Calculated properties

With r2SCAN+rVV10, we obtain for C6H12MnN8O4 (P-1) an electron effective mass at 8° from [01−1] of 0.99 m0 and a conduction-band effective mass 8° off the bc-plane normal of 1.8 m0.
Calculations on C5H4NI (Fdd2) with r2SCAN+rVV10 yield a conduction-band effective mass along c of 0.70 m0, an effective mass of electrons along the crystallographic a axis of 6.8 m0 and an electron mass parallel to the b-axis of 11 m0.
Calculations on BaLu2O4 (Pnma) with DFT (r2SCAN) yield an electron mass parallel to the b-axis of 0.34 m0, a conduction-band effective mass along c of 0.89 m0 and an effective mass of electrons along the crystallographic a axis of 1.1 m0.
Calculations on RbMnHP3O10 (C2) with r2SCAN+U yield a conduction-band effective mass along c of 0.71 m0 and an electron mass parallel to the b-axis of 0.80 m0.
With r2SCAN+rVV10, we obtain for P2S5 (C2/c) an electron effective mass at 11° from [10−1] of 1.4 m0, an electron effective mass at 5° from [101] of 1.8 m0 and an electron mass parallel to the b-axis of 4.3 m0.
Calculations on Ba3GdScS6 (R-3c) with r2SCAN+rVV10 yield a me* in the ab plane of 8.6 m0 and a conduction-band effective mass along c of 0.38 m0.
Calculations on YAgBi2S5 (Cmc21) with r2SCAN+rVV10 yield an effective mass of electrons along the crystallographic a axis of 0.18 m0, an electron mass parallel to the b-axis of 0.41 m0 and a conduction-band effective mass along c of 0.76 m0.
With DFT (r2SCAN), we obtain for BaHfN2 (P4/nmm) a me* in the ab plane of 0.22 m0.
With r2SCAN+rVV10, we obtain for Sn6GeF16 (C2/c) a conduction-band effective mass along c of 0.89 m0 and an electron mass parallel to the b-axis of 0.91 m0.
Calculations on SrMnInBr5 (C2/c) with r2SCAN+U+rVV10 yield an electron effective mass at 4° from [101] of 1.0 m0, an electron effective mass at 10° from [10−1] of 2.1 m0 and an electron mass parallel to the b-axis of 5.2 m0.
Calculations on Pb(OH)Br (Pnma) with DFT (r2SCAN) yield an electron mass parallel to the b-axis of 0.46 m0, an effective mass of electrons along the crystallographic a axis of 0.93 m0 and a conduction-band effective mass along c of 2.7 m0.
Calculations on KYbBr3 (Cm) with r2SCAN+rVV10 yield an electron effective mass at 23° from [101] of 0.40 m0 and an electron mass transverse to that direction of 0.39 m0.